{"compound": "NMe3 adsorbed on bare Ru(0001)", "system": "coverage 0.99 × 10¹⁴ cm⁻², molecular state", "method": "vdW-DF2", "shortest adsorbate–surface N–Ru distance [Å]": 2.49}